First-principles data

Q: What does DFT-r2SCAN give for hexagonal ordered MnSb0.75As0.25 (P63/mmc)?
A: The computed band gap is 0.00 eV.